Calculations on CoNiSi$_{4}$ in I4$_{1}$/amd, no. 141 with DFT (r2SCAN) yield a ΔE$_{f}$ of -0.43 eV atom⁻¹.

With Boltzmann equation in r2SCAN, with Rb's mass set to 134, we obtain for Rb4Ga4Ge19 in P-43n (temperature: 300, mass of: Rb, mass: 134.0) a κ$_{l}$,avg (300 K, BTE, r2SCAN, mass of one element modified) of 3.03 W/mK, a r2SCAN Boltzmann-transport lattice thermal conductivity κ$_{l}$ along the best-conducting direction at room temperature after mass substitution on one element of 3.03 W/mK, a minimum over directions of the lattice thermal conductivity κ$_{l}$ at room temperature from r2SCAN Boltzmann transport with mass substitution on one element of 3.03 W/mK, a ratio of maximum to minimum directional lattice thermal conductivity at room temperature from the Boltzmann transport equation with r2SCAN and an altered atomic mass for one element of 1.00, a direction-averaged κ$_{L}$ at room temperature without isotope scattering (r2SCAN phonon BTE, modified atomic mass for one element) of 3.11 W/mK and a mean relative phonon linewidth at room temperature (BTE, r2SCAN, one element's mass changed) of 0.63 %.

Calculations on Ba$_{2}$NiO$_{4}$ in I4/mmm, no. 139 with DFT (r2SCAN) (remark: the magnetic order is undecided) yield a net magnetization of 0.11 μ_B/atom.

When AlN (P63mc) is measured, the electronic permittivity is 4.6. With HSE06, on the structure from r2SCAN, we obtain for AlN in R$\bar{3}$c, no. 167 an optical dielectric constant ε$_{∞}$ calculated with HSE06 of 3.41.

Calculations on Mg$_{4}$CdS$_{5}$ in I4/m, no. 87 (wavelength: 248, thickness: 2000, diameter: 50, bias: 3, gap: HSE06, bands: semilocal) with HSE06, with r2SCAN's spin-orbit correction yield a calculated bandgap of the photodiode absorber of 3.01 eV.

With r2SCAN+D4, we obtain for the (0001) surface of Bi2GeS4 in R-3m a surface energy σ of 0.12 J/m^2.

Calculations on TiW$_{2}$Re in Pmma, no. 51 with DFT (r2SCAN) yield a ΔE$_{f}$ of -0.25 eV atom⁻¹.

With rev-vdW-DF2, we obtain for MgAs$_{2}$Br$_{2}$ in R$\bar{3}$m, no. 166 a net magnetization of 0.00 μ_B/atom.

Calculations on B$_{3}$O$_{3}$F$_{3}$ in R$\bar{3}$c, no. 167 with r2SCAN+rVV10 yield a net magnetization of 0.00 μ_B/atom.

Calculations on LaSiSb in Cmcm, no. 63 (spin-orbit: if heavy) with the Boltzmann equation for a metal (r2SCAN, scaled by Ziman's formula, with PBEsol's spin-orbit correction) yield a Ziman resistivity ρ$_{e}$-ph at T = 77 K (r²SCAN plus SOC correction, if any) of 3.54 μΩ·cm.

Calculations on ZnGeTeO$_{6}$ in P321, no. 150 with DFT (r2SCAN) yield a ΔE$_{f}$ of -1.46 eV atom⁻¹.

Calculations on Ti2GaC MAX phase in P63/mmc (spin-orbit: if heavy) with DFT (r2SCAN) yield an electron-phonon resistivity at room temperature along the direction of highest conductivity of 10.72 μΩ·cm, a maximum-to-minimum directional resistivity ratio of 4.99, a Ziman resistivity ρ$_{e}$-ph at T = 77 K (r²SCAN plus SOC correction, if any) of 1.54 μΩ·cm, a phonon-limited TCR at room temperature (r2SCAN, including any SOC correction) of 0.419 % per K, a Drude relaxation time at room temperature (r2SCAN, with any spin-orbit correction) of 22.4 fs and a plasma energy ħω_p calculated with r2SCAN, including any SOC shift of 3.87 eV.

Calculations on Y$_{4}$ZrRuRhN(31$\bar{1}$) in C2, no. 5 with DFT (r2SCAN) yield a surface energy σ of 1.37 J/m^2.

Calculations on BaScSi in P4/nmm (wavelength: 633, thickness: 10) with r2SCAN+rVV10, from the optical spectrum yield an intraband plasma energy ħω_p of 2.10 eV.

With r2SCAN+U, we obtain for Cu$_{3}$Ga$_{2}$VO$_{6}$ in P6$_{3}$/mcm, no. 193 a ΔE$_{f}$ of -1.67 eV atom⁻¹.

Calculations on Al$_{2}$SnSe in I$\bar{4}$2d, no. 122 with hybrid DFT (HSE06) yield a calculated energy gap of 1.58 eV.

Experiment gives BaCO3 (witherite, Pnma) a formation enthalpy of -291.3 kcal/mol (single crystal, 298 K). Calculations on BaCO3 in Pmmn with hybrid DFT (HSE06) yield a ΔE$_{f}$ of -2.29 eV atom⁻¹.

With DFT (r2SCAN), we obtain for Ta$_{10}$Ga$_{5}$GeC$_{2}$ in Pmma, no. 51 a mean atomic volume of 15.1 Å³/atom.

Calculations on TmAsS in Pnma, no. 62 with r2SCAN+rVV10 yield a mean atomic volume of 19.6 Å³/atom.

With r2SCAN+rVV10, we obtain for TeSe2 in R-3m a signed distance to the hull of all other phases (positive above) of 19 meV per atom.

With DD-RSH-CAM with spin-orbit coupling, we obtain for Be2GaF7 in R-3 a calculated energy gap of 14.98 eV.

Calculations on Zn2PtO4 in Imma (temperature: 300) with hybrid DFT (HSE06) yield a κ$_{L}$ along the highest-κ$_{L}$ direction (BTE, HSE06, 300 K) of 27.93 W/mK, an isotropic average of κ$_{l}$ at room temperature in the absence of isotopic disorder (HSE06 Boltzmann transport calculation) of 20.04 W/mK, a relative contribution of four-phonon processes to the scattering of heat-carrying modes at room temperature, from the Boltzmann transport equation with HSE06 of 6.5 %, a phonon MFP at 50% of cumulative κ$_{L}$ at room temperature from the HSE06 Boltzmann transport equation of 150.7 nm, a κ$_{L}$ along a at room temperature (HSE06, BTE) of 14.18 W/mK and a b-axis lattice thermal conductivity at room temperature (HSE06, phonon BTE) of 27.93 W/mK.

Calculations on Tl$_{2}$ZnSnTe$_{4}$ in I$\bar{4}$2m, no. 121 with hybrid DFT (HSE06) yield a calculated energy gap of 0.78 eV.

Calculations on Mg$_{3}$MnO$_{4}$ in R$\bar{3}$m, no. 166 (temperature: 300) with Boltzmann equation in r2SCAN+U (remark: without scattering by spins) yield an average lattice thermal conductivity at room temperature from the Boltzmann transport equation with r2SCAN+U of 16.39 W/mK, a lattice thermal conductivity along the least conductive direction at room temperature (r2SCAN+U) of 12 W/mK and a lattice thermal conductivity anisotropy κ$_{max}$/κ$_{min}$ at room temperature (r2SCAN+U, BTE) of 1.55.